Formula & Symmetry & Case & Theory & Remark & γ_surf [J/m^2] & experiment \\
\hline
(110)-oriented zinc-blende GaSb surface & - & film 13.0 angstroms in thickness & r2SCAN & doubtful: it includes the strain energy of another functional's geometry & 0.57 & - \\
breithauptite (NiSb) & P63/mmc & (10-10) surface, 3.4 Å film & PET-OMat-S (machine-learned potential) & - & 0.82 & - \\
(112̄0)-oriented Mg₂SSe surface & R3m, rhombohedral & film 8.3 angstroms in thickness & PBE & - & 0.48 & - \\
(112̄0)-oriented Be₂Cd₂HgTe₅ surface & R3m, rhombohedral & film 4.3 angstroms in thickness & LDA & - & 0.25 & - \\
Mg2BeCd2Te5 & R3m & (11-20) surface, 9.0 Å film & r²SCAN+rVV10 & doubtful: it includes the strain energy of another functional's geometry & 0.35 & - \\
(112̄0)-oriented In₅P₂As₃ surface & R3m, rhombohedral & film 8.5 angstroms in thickness & LDA & doubtful: it includes the strain energy of another functional's geometry & 0.69 & - \\
(112̄0)-oriented Al₂PAs surface & R3m, rhombohedral & film 11.8 angstroms in thickness & PBE & doubtful: it includes the strain energy of another functional's geometry & 0.78 & - \\
HfTiGeSi3 & C2 & (100) surface, 6.5 Å film & PBEsol & - & 1.91 & - \\
TiGeSi & F222 & (110) surface, 6.3 Å film & PET-OMAD-S (machine-learned potential) & - & 1.83 & - \\
tetrataenite (NiFe) & - & (110) surface, film 5.2 angstroms in thickness & PBE & doubtful: it includes the strain energy of another functional's geometry & 2.58 & - \\
(0001)-oriented 4H-Ag surface & - & film 4.7 angstroms in thickness & SCC-DFTB (tight binding) & - & 1.04 & Ag (Fm-3m): mean surface energy 1.14 J/m² \\
(110)-oriented Ga₃P₂As surface & Cmc2₁, orthorhombic & film 3.8 angstroms in thickness & PBE & - & 0.48 & - \\